* AuSnAsTe3 (P21/m): r2SCAN+rVV10 electrons per atom (filled shells, As 4s) 1.9, band centre from the valence band top (filled shells, As 4s) -10.66 eV, electrons per atom (filled shells, As 4p) 3.0, band centre from the valence band top (filled shells, As 4p) -4.06 eV, electrons per atom (filled shells, Te 5s) 1.9, band centre from the valence band top (filled shells, Te 5s) -11.17 eV
* CaPuTe2 (P-3m1): HSE06 hybrid DFT theoretical band gap 0.00 eV
* Mg12PdCu6 (Im-3): r2SCAN meta-GGA theoretical band gap 0.00 eV
* La2PdAu3Si4 (P-4m2): r2SCAN meta-GGA quadrupole coupling size (Pd) 56.0 MHz, highest NQR line (Pd) 16.8 MHz
* LaMgIrO6 (P312): HSE06 hybrid DFT theoretical band gap 0.00 eV
* NaPt3O4 (Pm-3n): HSE06 hybrid DFT theoretical band gap 0.00 eV
* L12 Cu3Au: r2SCAN meta-GGA absorption of a small sphere in water (400 to 700 nm) 28 μm²/μm³, absorption of a small sphere in water (700 to 1350 nm) 1.6 μm²/μm³
* Sr4TlSn3 (Pmm2): r2SCAN meta-GGA mean Bader basin volume (Sr) 22.8 Å³, mean Bader basin volume (Tl) 47.0 Å³, mean Bader basin volume (Sn) 47.9 Å³
* HfTiRh4Zn2 (P4/mmm): r2SCAN meta-GGA elastic constant (C11) 331 GPa, elastic constant (C12) 128 GPa, elastic constant (C13) 160 GPa, elastic constant (C33) 301 GPa, elastic constant (C44) 103 GPa, elastic constant (C66) 75.6 GPa
* AgAu5Zn6 (Immm): r2SCAN meta-GGA unscreened plasma energy of free electrons 8.47 eV, least unscreened plasma energy over polarisations 8.29 eV, plasmonic quality −ε1/ε2 at 633 nm 1.2, sunlight absorbed by an opaque piece 18 %, daylight through a 10 nm film 30 %, width of hyperbolic range 0.00 eV
* Ga2VCl8 (C2/c): r2SCAN+U+rVV10 formation energy -1.39 eV/atom
* CaPt4P2 (P42/mnm): r2SCAN meta-GGA unscreened plasma energy of free electrons 3.62 eV, least unscreened plasma energy over polarisations 3.57 eV, lowest plasmon 16.90 eV, plasmonic quality −ε1/ε2 at 633 nm 0.20, sunlight absorbed by an opaque piece 42 %, daylight through a 10 nm film 29 %